With rev-vdW-DF2, we obtain for Ge<sub>2</sub>Ga<sub>2</sub>Te<sub>5</sub> in P-3m1 a volume of 27.0 Å³/atom.